When Rh3InPbS2 (space group R-3m) (r2SCAN structure) is calculated with LAK + Boltzmann transport with a constant mean free path (remark: the same calculation in r2SCAN missed its lab check; a component's sign depends on the scattering that is assumed; so anisotropic that a polycrystal's value can lie far from the mean), the weak-field ordinary Hall coefficient at 295 K with the magnetic field along the a axis is 24.3 ×10⁻¹⁰ m³/C, the RH (ordinary, B → 0, B ∥ c, T = 295 K, negative if electron-like) is -15.1 ×10⁻¹⁰ m³/C and the ordinary RH at 295 K (low-field limit, directional average, negative if electron-like) is 11.2 ×10⁻¹⁰ m³/C. When SrIn₃ (space group P6₃/mmc) (r2SCAN structure) is calculated with r2SCAN + Boltzmann transport with a constant mean free path (remark: this method missed its lab check), the weak-field ordinary Hall coefficient at 295 K with the magnetic field along the a axis is 1.98 ×10⁻¹⁰ m³/C, the RH (ordinary, B → 0, B ∥ c, T = 295 K, negative if electron-like) is 7.57 ×10⁻¹⁰ m³/C and the ordinary RH at 295 K (low-field limit, directional average, negative if electron-like) is 3.84 ×10⁻¹⁰ m³/C. When Chevrel-phase TlMo₆S₈ (r2SCAN structure) is calculated with r2SCAN + Boltzmann transport with a constant relaxation time (remark: this method missed its lab check on Hall coefficients for a constant mean free path), the weak-field ordinary Hall coefficient at 295 K with the magnetic field along the a axis is -12.2 ×10⁻¹⁰ m³/C, the RH (ordinary, B → 0, B ∥ c, T = 295 K, negative if electron-like) is -7.55 ×10⁻¹⁰ m³/C and the ordinary RH at 295 K (low-field limit, directional average, negative if electron-like) is -10.6 ×10⁻¹⁰ m³/C. We ran r2SCAN + Boltzmann transport with a constant mean free path on Pd₂Tl (space group Pnma) (r2SCAN structure, axes b < a < c) (remark: this method missed its lab check; the bands' parts of the mean Hall coefficient nearly cancel, so unequal scattering could change even its sign; so anisotropic that a polycrystal's value can lie far from the mean) and found that its weak-field ordinary Hall coefficient at 295 K with the magnetic field along the a axis is 1.17 ×10⁻¹⁰ m³/C, its ordinary Hall coefficient R0 at 295 K in a weak field parallel to b (negative for electron-like carriers) is -2.98 ×10⁻¹⁰ m³/C, its RH (ordinary, B → 0, B ∥ c, T = 295 K, negative if electron-like) is 4.56 ×10⁻¹⁰ m³/C and its ordinary RH at 295 K (low-field limit, directional average, negative if electron-like) is 0.916 ×10⁻¹⁰ m³/C. When Mo₂GaC MAX phase (space group P6₃/mmc) (r2SCAN structure) is calculated with HSE06 + Boltzmann transport with a constant relaxation time (remark: the same calculation in r2SCAN missed its lab check on Hall coefficients for a constant mean free path; the mean Hall coefficient's sign depends on the scattering that is assumed; so anisotropic that a polycrystal's value can lie far from the mean), the weak-field ordinary Hall coefficient at 295 K with the magnetic field along the a axis is -0.442 ×10⁻¹⁰ m³/C, the RH (ordinary, B → 0, B ∥ c, T = 295 K, negative if electron-like) is 0.345 ×10⁻¹⁰ m³/C and the ordinary RH at 295 K (low-field limit, directional average, negative if electron-like) is -0.180 ×10⁻¹⁰ m³/C. We ran HSE06 + Boltzmann transport with a constant mean free path on LuNiB₄ (space group Pbam) (r2SCAN structure, axes c < a < b) (remark: the same calculation in r2SCAN missed its lab check; the mean Hall coefficient's sign depends on the scattering that is assumed; so anisotropic that a polycrystal's value can lie far from the mean) and found that its weak-field ordinary Hall coefficient at 295 K with the magnetic field along the a axis is -3.64 ×10⁻¹⁰ m³/C, its ordinary Hall coefficient R0 at 295 K in a weak field parallel to b (negative for electron-like carriers) is -3.88 ×10⁻¹⁰ m³/C, its RH (ordinary, B → 0, B ∥ c, T = 295 K, negative if electron-like) is 1.75 ×10⁻¹⁰ m³/C and its ordinary RH at 295 K (low-field limit, directional average, negative if electron-like) is -1.92 ×10⁻¹⁰ m³/C. When Lu₄PdGa₁₂ (space group Im-3m) (r2SCAN structure) is calculated with r2SCAN+SOC + Boltzmann transport with a constant mean free path (remark: the same calculation in r2SCAN missed its lab check), the ordinary Hall coefficient for ωcτ ≪ 1 at 295 K (RH < 0 for electrons) is 2.63 ×10⁻¹⁰ m³/C. When Ta₂N (space group P-31m) (r2SCAN structure) is calculated with r2SCAN + Boltzmann transport with a constant mean free path (remark: this method missed its lab check; the bands' parts of the mean Hall coefficient nearly cancel, so unequal scattering could change even its sign; so anisotropic that a polycrystal's value can lie far from the mean), the weak-field ordinary Hall coefficient at 295 K with the magnetic field along the a axis is -0.465 ×10⁻¹⁰ m³/C, the RH (ordinary, B → 0, B ∥ c, T = 295 K, negative if electron-like) is 0.719 ×10⁻¹⁰ m³/C and the ordinary RH at 295 K (low-field limit, directional average, negative if electron-like) is -0.070 ×10⁻¹⁰ m³/C. When ScAuAl (space group P-62c) (r2SCAN structure) is calculated with HSE06 + Boltzmann transport with a constant mean free path (remark: the same calculation in r2SCAN missed its lab check; so anisotropic that a polycrystal's value can lie far from the mean), the weak-field ordinary Hall coefficient at 295 K with the magnetic field along the a axis is 5.59 ×10⁻¹⁰ m³/C, the RH (ordinary, B → 0, B ∥ c, T = 295 K, negative if electron-like) is 27.1 ×10⁻¹⁰ m³/C and the ordinary RH at 295 K (low-field limit, directional average, negative if electron-like) is 12.8 ×10⁻¹⁰ m³/C. We ran PBEsol + Boltzmann transport with a constant mean free path on Mo₃S₃Br (space group R-3) (r2SCAN structure) (remark: the same calculation in r2SCAN missed its lab check; a component's sign depends on the scattering that is assumed) and found that its weak-field ordinary Hall coefficient at 295 K with the magnetic field along the a axis is 2.33 ×10⁻¹⁰ m³/C, its RH (ordinary, B → 0, B ∥ c, T = 295 K, negative if electron-like) is -1.17 ×10⁻¹⁰ m³/C and its ordinary RH at 295 K (low-field limit, directional average, negative if electron-like) is 1.16 ×10⁻¹⁰ m³/C. We ran PBEsol + Boltzmann transport with a constant relaxation time on BaCuAs (space group P6₃/mmc) (r2SCAN structure) (remark: the same calculation in r2SCAN missed its lab check on Hall coefficients for a constant mean free path; without dispersion, so weakly bound layers or chains may lie too far apart; it has a gap, or nearly one, in some functional, so may be no metal; the mean Hall coefficient's sign depends on the scattering that is assumed; so anisotropic that a polycrystal's value can lie far from the mean) and found that its weak-field ordinary Hall coefficient at 295 K with the magnetic field along the a axis is -24.5 ×10⁻¹⁰ m³/C, its RH (ordinary, B → 0, B ∥ c, T = 295 K, negative if electron-like) is 142 ×10⁻¹⁰ m³/C and its ordinary RH at 295 K (low-field limit, directional average, negative if electron-like) is 31.1 ×10⁻¹⁰ m³/C. When NiCuSb₂ (space group P-3m1) (r2SCAN structure) is calculated with HSE06 + Boltzmann transport with a constant relaxation time (remark: the same calculation in r2SCAN missed its lab check on Hall coefficients for a constant mean free path; the mean Hall coefficient's sign depends on the scattering that is assumed), the weak-field ordinary Hall coefficient at 295 K with the magnetic field along the a axis is 0.017 ×10⁻¹⁰ m³/C, the RH (ordinary, B → 0, B ∥ c, T = 295 K, negative if electron-like) is 0.830 ×10⁻¹⁰ m³/C and the ordinary RH at 295 K (low-field limit, directional average, negative if electron-like) is 0.288 ×10⁻¹⁰ m³/C. We ran r2SCAN+SOC + Boltzmann transport with a constant relaxation time on LaNiZn (space group P-62m) (r2SCAN structure) (remark: the same calculation in r2SCAN missed its lab check on Hall coefficients for a constant mean free path) and found that its weak-field ordinary Hall coefficient at 295 K with the magnetic field along the a axis is -2.28 ×10⁻¹⁰ m³/C, its RH (ordinary, B → 0, B ∥ c, T = 295 K, negative if electron-like) is 1.65 ×10⁻¹⁰ m³/C and its ordinary RH at 295 K (low-field limit, directional average, negative if electron-like) is -0.967 ×10⁻¹⁰ m³/C. When LaI₂ (space group I4/mmm) (r2SCAN structure) is calculated with LAK + Boltzmann transport with a constant relaxation time (remark: the same calculation in r2SCAN missed its lab check on Hall coefficients for a constant mean free path; without dispersion, so weakly bound layers or chains may lie too far apart; the mean Hall coefficient's sign depends on the scattering that is assumed; so anisotropic that a polycrystal's value can lie far from the mean; numerically unsure, as it hardly conducts in one direction), the weak-field ordinary Hall coefficient at 295 K with the magnetic field along the a axis is -4.94 ×10⁻¹⁰ m³/C, the RH (ordinary, B → 0, B ∥ c, T = 295 K, negative if electron-like) is 7.15 ×10⁻¹⁰ m³/C and the ordinary RH at 295 K (low-field limit, directional average, negative if electron-like) is -0.910 ×10⁻¹⁰ m³/C. We ran PBEsol + Boltzmann transport with a constant relaxation time on Zr2PdH2 (space group I4/mmm) (r2SCAN structure) (remark: the same calculation in r2SCAN missed its lab check on Hall coefficients for a constant mean free path) and found that its weak-field ordinary Hall coefficient at 295 K with the magnetic field along the a axis is -0.932 ×10⁻¹⁰ m³/C, its RH (ordinary, B → 0, B ∥ c, T = 295 K, negative if electron-like) is 0.482 ×10⁻¹⁰ m³/C and its ordinary RH at 295 K (low-field limit, directional average, negative if electron-like) is -0.460 ×10⁻¹⁰ m³/C. When BaAg2As2 (space group I4/mmm) (r2SCAN structure) is calculated with LAK + Boltzmann transport with a constant relaxation time (remark: the same calculation in r2SCAN missed its lab check on Hall coefficients for a constant mean free path; the mean Hall coefficient's sign depends on the scattering that is assumed), the weak-field ordinary Hall coefficient at 295 K with the magnetic field along the a axis is 27.5 ×10⁻¹⁰ m³/C, the RH (ordinary, B → 0, B ∥ c, T = 295 K, negative if electron-like) is 2.53 ×10⁻¹⁰ m³/C and the ordinary RH at 295 K (low-field limit, directional average, negative if electron-like) is 19.2 ×10⁻¹⁰ m³/C. We ran r2SCAN+SOC + Boltzmann transport with a constant relaxation time on HfRhSi (space group Pnma) (r2SCAN structure, axes b < a < c) (remark: the same calculation in r2SCAN missed its lab check on Hall coefficients for a constant mean free path; a component's sign depends on the scattering that is assumed) and found that its weak-field ordinary Hall coefficient at 295 K with the magnetic field along the a axis is -0.091 ×10⁻¹⁰ m³/C, its ordinary Hall coefficient R0 at 295 K in a weak field parallel to b (negative for electron-like carriers) is 2.09 ×10⁻¹⁰ m³/C, its RH (ordinary, B → 0, B ∥ c, T = 295 K, negative if electron-like) is 0.900 ×10⁻¹⁰ m³/C and its ordinary RH at 295 K (low-field limit, directional average, negative if electron-like) is 0.965 ×10⁻¹⁰ m³/C. When TaNiGe (space group Pnma) (r2SCAN structure, axes b < a < c) is calculated with PBEsol + Boltzmann transport with a constant relaxation time (remark: the same calculation in r2SCAN missed its lab check on Hall coefficients for a constant mean free path; a component's sign depends on the scattering that is assumed), the weak-field ordinary Hall coefficient at 295 K with the magnetic field along the a axis is 3.29 ×10⁻¹⁰ m³/C, the ordinary Hall coefficient R0 at 295 K in a weak field parallel to b (negative for electron-like carriers) is 2.30 ×10⁻¹⁰ m³/C, the RH (ordinary, B → 0, B ∥ c, T = 295 K, negative if electron-like) is -0.821 ×10⁻¹⁰ m³/C and the ordinary RH at 295 K (low-field limit, directional average, negative if electron-like) is 1.59 ×10⁻¹⁰ m³/C. We ran LAK + Boltzmann transport with a constant mean free path on InTaS₂ (space group P-6m2) (r2SCAN structure) (remark: the same calculation in r2SCAN missed its lab check; a component's sign depends on the scattering that is assumed; so anisotropic that a polycrystal's value can lie far from the mean) and found that its weak-field ordinary Hall coefficient at 295 K with the magnetic field along the a axis is 4.53 ×10⁻¹⁰ m³/C, its RH (ordinary, B → 0, B ∥ c, T = 295 K, negative if electron-like) is 2.78 ×10⁻¹⁰ m³/C and its ordinary RH at 295 K (low-field limit, directional average, negative if electron-like) is 3.94 ×10⁻¹⁰ m³/C. When Mo₂OsB₂ (space group Pnnm) (r2SCAN structure, axes c < a < b) is calculated with HSE06 + Boltzmann transport with a constant relaxation time (remark: the same calculation in r2SCAN missed its lab check on Hall coefficients for a constant mean free path), the weak-field ordinary Hall coefficient at 295 K with the magnetic field along the a axis is -2.10 ×10⁻¹⁰ m³/C, the ordinary Hall coefficient R0 at 295 K in a weak field parallel to b (negative for electron-like carriers) is -0.661 ×10⁻¹⁰ m³/C, the RH (ordinary, B → 0, B ∥ c, T = 295 K, negative if electron-like) is 0.298 ×10⁻¹⁰ m³/C and the ordinary RH at 295 K (low-field limit, directional average, negative if electron-like) is -0.820 ×10⁻¹⁰ m³/C. We ran LAK + Boltzmann transport with a constant mean free path on Ca2Au2Pb (space group P4/mbm) (r2SCAN structure) (remark: the same calculation in r2SCAN missed its lab check; the mean Hall coefficient's sign depends on the scattering that is assumed) and found that its weak-field ordinary Hall coefficient at 295 K with the magnetic field along the a axis is -1.14 ×10⁻¹⁰ m³/C, its RH (ordinary, B → 0, B ∥ c, T = 295 K, negative if electron-like) is -0.157 ×10⁻¹⁰ m³/C and its ordinary RH at 295 K (low-field limit, directional average, negative if electron-like) is -0.809 ×10⁻¹⁰ m³/C. When CsCl-type ScCd is calculated with PBEsol + Boltzmann transport with electron-phonon scattering (remark: the same calculation in r2SCAN missed its lab check on Hall coefficients for a constant mean free path; may not be converged), the ordinary Hall coefficient for ωcτ ≪ 1 at 295 K (RH < 0 for electrons) is 0.046 ×10⁻¹⁰ m³/C. We ran LAK + Boltzmann transport with a constant mean free path on B2 ScRh (space group Pm-3m) (r2SCAN structure) (remark: the same calculation in r2SCAN missed its lab check) and found that its ordinary Hall coefficient for ωcτ ≪ 1 at 295 K (RH < 0 for electrons) is 1.86 ×10⁻¹⁰ m³/C. When SrHg (space group Pm-3m) (r2SCAN structure) is calculated with r2SCAN + Boltzmann transport with a constant mean free path (remark: this method missed its lab check; the bands' parts of the mean Hall coefficient nearly cancel, so unequal scattering could change even its sign), the ordinary Hall coefficient for ωcτ ≪ 1 at 295 K (RH < 0 for electrons) is 0.485 ×10⁻¹⁰ m³/C.